DFT results

perovskite KNbO3, (001) film at -1% biaxial strain, space group Cm; PBEsol (remark: not checked against measurements; functionals give different space groups); lowest optical phonon frequency at q = 0 (20-atom cell, no non-analytic correction) 86 cm⁻¹; Gamma-point frequency of the top optical branch (20-atom cell, nonanalytic term omitted) 894 cm⁻¹